Computed values

formula	case	functional	remark	result
Ruddlesden-Popper Sr4Ti3O10 with 4 Pb for Sr in 2 formula units	lowest arrangement found, stress-free, space group P1, the ideal Ruddlesden-Popper cell's axes a ≤ b	DFT-PBEsol	the same calculation in r2SCAN+rVV10 missed its lab check; the cell is polar, so this may be a frozen ferroelectric's response	soft-mode frequency along a 105 cm-1; soft-mode frequency along b 137 cm-1; soft-mode frequency along c 33 cm-1; soft-mode share of the ionic permittivity along a 0.54; soft-mode share of the ionic permittivity along b 0.13; soft-mode share of the ionic permittivity along c 0.33
anatase TiO2 co-doped with 2 La and 1 W on Ti sites per 8 formula units	lowest arrangement found, stress-free, space group P1, the ideal anatase cell's axes a ≤ b	r2SCAN+rVV10	this method missed its lab check; the anatase cell is probably only metastable; the anatase cell is partly reconstructed; another form of the cell is lower in this method	soft-mode frequency along a 498 cm-1; soft-mode frequency along b 173 cm-1; soft-mode frequency along c 373 cm-1; soft-mode share of the ionic permittivity along a 0.13; soft-mode share of the ionic permittivity along c 0.08
(111)-oriented CaTiO3/CaZrO3 perovskite superlattice	3 and 1 cation planes in turn, stress-free, space group P21/c, pseudocubic axes a ≤ b ≤ c	DFT-PBEsol	the same calculation in r2SCAN+rVV10 missed its lab check	soft-mode frequency along a 95 cm-1; soft-mode frequency along b 86 cm-1; soft-mode frequency along c 86 cm-1; soft-mode share of the ionic permittivity along a 0.21; soft-mode share of the ionic permittivity along b 0.15; soft-mode share of the ionic permittivity along c 0.15
(Bi, Na) co-doped SrHfO3 perovskite (1 Bi and 1 Na on Sr sites per 8 f.u.)	lowest arrangement found, stress-free, space group Pm, pseudocubic axes a ≤ b ≤ c	DFT (LDA)	the same calculation in r2SCAN+rVV10 missed its lab check; functionals give different space groups; the cell is polar, so this may be a frozen ferroelectric's response	soft-mode frequency along a 55 cm-1; soft-mode frequency along b 48 cm-1; soft-mode frequency along c 34 cm-1; soft-mode share of the ionic permittivity along a 0.20; soft-mode share of the ionic permittivity along b 0.29; soft-mode share of the ionic permittivity along c 0.52
a (110) superlattice of perovskite SrTiO3 and SrHfO3	2 and 2 cation planes in turn, stress-free, space group Pc, pseudocubic axes a ≤ b	DFT-PBEsol	the same calculation in r2SCAN+rVV10 missed its lab check; the cell is polar, so this may be a frozen ferroelectric's response; omits the quantum motion that keeps real SrTiO3 non-polar	soft-mode frequency along a 163 cm-1; soft-mode frequency along b 163 cm-1; soft-mode frequency along c 144 cm-1; soft-mode share of the ionic permittivity along a 0.10; soft-mode share of the ionic permittivity along b 0.10; soft-mode share of the ionic permittivity along c 0.13
(Lu, H) co-doped anatase TiO2 (1 Lu_Ti + 1 H_i in 16 f.u.)	lowest arrangement found, stress-free, space group Pm, the ideal anatase cell's axes a ≤ b	DFT-PBEsol	the same calculation in r2SCAN+rVV10 missed its lab check	soft-mode frequency along a 106 cm-1; soft-mode frequency along b 233 cm-1; soft-mode frequency along c 303 cm-1; soft-mode share of the ionic permittivity along a 0.11; soft-mode share of the ionic permittivity along b 0.50; soft-mode share of the ionic permittivity along c 0.13
anatase TiO2 co-doped with 1 Nd and 1 Ta on Ti sites per 16 formula units	lowest arrangement found, stress-free, space group Pm, the ideal anatase cell's axes a ≤ b	DFT (LDA)	the same calculation in r2SCAN+rVV10 missed its lab check; functionals disagree on whether it's polar; the cell is polar, so this may be a frozen ferroelectric's response	soft-mode frequency along a 265 cm-1; soft-mode frequency along b 18 cm-1; soft-mode frequency along c 307 cm-1; soft-mode share of the ionic permittivity along a 0.30; soft-mode share of the ionic permittivity along b 0.83; soft-mode share of the ionic permittivity along c 0.38
perovskite BaTiO3 with 4 La for Ba and 4 Al for Ti in 8 formula units	one quasi-random cell, stress-free, space group Cc, pseudocubic axes a ≤ b ≤ c	DFT-PBEsol	the same calculation in r2SCAN+rVV10 missed its lab check	soft-mode frequency along a 150 cm-1; soft-mode frequency along b 150 cm-1; soft-mode frequency along c 42 cm-1; soft-mode share of the ionic permittivity along a 0.14; soft-mode share of the ionic permittivity along b 0.14; soft-mode share of the ionic permittivity along c 0.43
anatase TiO2 co-doped with 1 Be and 1 W on Ti sites per 16 formula units	lowest arrangement found, stress-free, space group P1, the ideal anatase cell's axes a ≤ b	DFT-PBEsol	the same calculation in r2SCAN+rVV10 missed its lab check; the cell is polar, so this may be a frozen ferroelectric's response	soft-mode frequency along a 195 cm-1; soft-mode frequency along b 240 cm-1; soft-mode frequency along c 313 cm-1; soft-mode share of the ionic permittivity along a 0.13; soft-mode share of the ionic permittivity along b 0.19; soft-mode share of the ionic permittivity along c 0.18
Na/Nb co-doped BaTiO3 perovskite (4 Na replacing Ba and 4 Nb replacing Ti per 8 f.u.)	one quasi-random cell, stress-free, space group Cc, pseudocubic axes a ≤ b ≤ c	r2SCAN+rVV10	this method missed its lab check; the cell is polar, so this may be a frozen ferroelectric's response; its force constants are noisier than usual	soft-mode frequency along a 38 cm-1; soft-mode frequency along b 96 cm-1; soft-mode frequency along c 96 cm-1; soft-mode share of the ionic permittivity along a 0.42; soft-mode share of the ionic permittivity along b 0.16; soft-mode share of the ionic permittivity along c 0.16
perovskite-type SrZrO3 with 1 W on the Zr sublattice and 1 vacancy on the Sr sublattice per 8 formula units	lowest arrangement found, stress-free, space group P1, pseudocubic axes a ≤ b ≤ c	DFT (LDA)	the same calculation in r2SCAN+rVV10 missed its lab check; the cell is polar, so this may be a frozen ferroelectric's response	soft-mode frequency along a 83 cm-1; soft-mode frequency along b 104 cm-1; soft-mode frequency along c 212 cm-1; soft-mode share of the ionic permittivity along a 0.11; soft-mode share of the ionic permittivity along b 0.13; soft-mode share of the ionic permittivity along c 0.16
perovskite BaTiO3 with 1 Al for Ti and 1 interstitial H in 8 formula units	lowest arrangement found, stress-free, space group P1, pseudocubic axes a ≤ b ≤ c	DFT-PBEsol	the same calculation in r2SCAN+rVV10 missed its lab check; the cell is polar, so this may be a frozen ferroelectric's response	soft-mode frequency along a 81 cm-1; soft-mode frequency along b 161 cm-1; soft-mode frequency along c 158 cm-1; soft-mode share of the ionic permittivity along a 0.67; soft-mode share of the ionic permittivity along b 0.26; soft-mode share of the ionic permittivity along c 0.27
8-formula-unit perovskite BaZrO3 cell containing 1 Zr in place of Ba and 1 vacant Ba site	lowest arrangement found, stress-free, space group Pmm2, pseudocubic axes a ≤ b ≤ c	r2SCAN+rVV10	this method missed its lab check; the cell is polar, so this may be a frozen ferroelectric's response	soft-mode frequency along a 236 cm-1; soft-mode frequency along b 223 cm-1; soft-mode frequency along c 69 cm-1; soft-mode share of the ionic permittivity along a 0.19; soft-mode share of the ionic permittivity along b 0.24; soft-mode share of the ionic permittivity along c 0.17
perovskite KTaO3:Na (1 Na_K per 8 f.u.)	stress-free, space group Pm-3m, pseudocubic axes a ≤ b ≤ c	r2SCAN+rVV10	this method missed its lab check; its force constants are noisier than usual; the soft mode is very sensitive to the pseudopotentials	soft-mode frequency along a 76 cm-1; soft-mode frequency along b 76 cm-1; soft-mode frequency along c 76 cm-1; soft-mode share of the ionic permittivity along a 0.94; soft-mode share of the ionic permittivity along b 0.94; soft-mode share of the ionic permittivity along c 0.94
anatase TiO2 co-doped with 4 Zn and 8 Sb on Ti sites per 12 formula units	lowest arrangement found, stress-free, space group Cm, the ideal anatase cell's axes a ≤ b	r2SCAN+rVV10	this method missed its lab check	soft-mode frequency along a 268 cm-1; soft-mode frequency along b 243 cm-1; soft-mode frequency along c 270 cm-1; soft-mode share of the ionic permittivity along a 0.28; soft-mode share of the ionic permittivity along b 0.11; soft-mode share of the ionic permittivity along c 0.12
Sr/Zr co-doped BaTiO3 perovskite (2 Sr replacing Ba and 2 Zr replacing Ti per 8 f.u.)	one quasi-random cell, stress-free, space group Cm, pseudocubic axes a ≤ b ≤ c	DFT (LDA)	the same calculation in r2SCAN+rVV10 missed its lab check; the cell is polar, so this may be a frozen ferroelectric's response; its symmetry isn't settled	soft-mode frequency along a 122 cm-1; soft-mode frequency along b 122 cm-1; soft-mode frequency along c 135 cm-1; soft-mode share of the ionic permittivity along a 0.12; soft-mode share of the ionic permittivity along b 0.12; soft-mode share of the ionic permittivity along c 0.12
potassium-substituted perovskite SrHfO3 with 1 O vacancy, 2 K for Sr per 8 formula units	lowest arrangement found, stress-free, space group Pm, pseudocubic axes a ≤ b ≤ c	DFT-PBEsol	the same calculation in r2SCAN+rVV10 missed its lab check	soft-mode frequency along a 73 cm-1; soft-mode frequency along b 222 cm-1; soft-mode frequency along c 95 cm-1; soft-mode share of the ionic permittivity along a 0.10; soft-mode share of the ionic permittivity along b 0.15; soft-mode share of the ionic permittivity along c 0.13
(001)-oriented SrZrO3/BaZrO3 perovskite superlattice	1 and 1 cation planes in turn, stress-free, space group P21/m, pseudocubic axes a ≤ b	DFT-PBEsol	the same calculation in r2SCAN+rVV10 missed its lab check	soft-mode frequency along a 119 cm-1; soft-mode frequency along b 105 cm-1; soft-mode frequency along c 105 cm-1; soft-mode share of the ionic permittivity along a 0.23; soft-mode share of the ionic permittivity along b 0.18; soft-mode share of the ionic permittivity along c 0.19
perovskite-type SrZrO3 with 1 Ca on the Zr sublattice and 1 vacancy on the O sublattice per 8 formula units	lowest arrangement found, stress-free, space group P1, pseudocubic axes a ≤ b ≤ c	DFT-PBEsol	the same calculation in r2SCAN+rVV10 missed its lab check; the cell is polar, so this may be a frozen ferroelectric's response	soft-mode frequency along a 38 cm-1; soft-mode frequency along b 52 cm-1; soft-mode frequency along c 202 cm-1; soft-mode share of the ionic permittivity along a 0.34; soft-mode share of the ionic permittivity along b 0.11; soft-mode share of the ionic permittivity along c 0.07
(110)-oriented BaTiO3/BaZrO3 perovskite superlattice	2 and 2 cation planes in turn, stress-free, space group Pma2, pseudocubic axes a ≤ b	DFT-PBEsol	the same calculation in r2SCAN+rVV10 missed its lab check; the cell is polar, so this may be a frozen ferroelectric's response	soft-mode frequency along a 94 cm-1; soft-mode frequency along b 94 cm-1; soft-mode frequency along c 126 cm-1; soft-mode share of the ionic permittivity along a 0.15; soft-mode share of the ionic permittivity along b 0.15; soft-mode share of the ionic permittivity along c 0.41
NaCl-type MgO with 4 Zn substituted for Mg per 16 formula units	one quasi-random cell, stress-free, space group Fmm2, pseudocubic axes a ≤ b ≤ c	DFT (LDA)	the same calculation in r2SCAN+rVV10 missed its lab check	soft-mode frequency along a 395 cm-1; soft-mode frequency along b 395 cm-1; soft-mode frequency along c 372 cm-1; soft-mode share of the ionic permittivity along a 0.28; soft-mode share of the ionic permittivity along b 0.28; soft-mode share of the ionic permittivity along c 0.13
Na/Ta co-doped BaTiO3 perovskite (1 Na replacing Ba and 1 Ta replacing Ti per 8 f.u.)	one quasi-random cell, stress-free, space group Cm, pseudocubic axes a ≤ b ≤ c	r2SCAN+rVV10	this method missed its lab check; the cell is polar, so this may be a frozen ferroelectric's response; its force constants are noisier than usual	soft-mode frequency along a 170 cm-1; soft-mode frequency along b 170 cm-1; soft-mode frequency along c 165 cm-1; soft-mode share of the ionic permittivity along a 0.12; soft-mode share of the ionic permittivity along b 0.12; soft-mode share of the ionic permittivity along c 0.11
anatase TiO2 co-doped with 1 V on Ti and 1 N on O sites per 16 formula units	lowest arrangement found, stress-free, space group Pm, the ideal anatase cell's axes a ≤ b	DFT (LDA)	the same calculation in r2SCAN+rVV10 missed its lab check	soft-mode frequency along a 246 cm-1; soft-mode frequency along b 241 cm-1; soft-mode frequency along c 344 cm-1; soft-mode share of the ionic permittivity along a 0.69; soft-mode share of the ionic permittivity along b 0.11; soft-mode share of the ionic permittivity along c 0.43
rock-salt MgO with 4 Y for Mg and 2 Mg vacancies in 16 formula units	lowest arrangement found, stress-free, space group C2, pseudocubic axes a ≤ b ≤ c	DFT-PBEsol	the same calculation in r2SCAN+rVV10 missed its lab check	soft-mode frequency along a 272 cm-1; soft-mode frequency along b 98 cm-1; soft-mode frequency along c 98 cm-1; soft-mode share of the ionic permittivity along a 0.13; soft-mode share of the ionic permittivity along b 0.14; soft-mode share of the ionic permittivity along c 0.14